Simulation summary

When the (102) surface of LiB2H7 (P4122) is calculated with r²SCAN, the valence band maximum below the vacuum level is 7.51 eV. We ran r2SCAN+rVV10 on the (001) tetragonal CuNaTe surface (#129) and found that its valence band maximum below the vacuum level is 2.91 eV. We ran r2SCAN+rVV10 on the (0001) trigonal Ge2Sb2S5 surface (#164) and found that its valence band maximum below the vacuum level is 6.00 eV. When the (11-20) rhombohedral WBeN2 surface (#160) is calculated with r²SCAN, the valence band maximum below the vacuum level is 4.22 eV.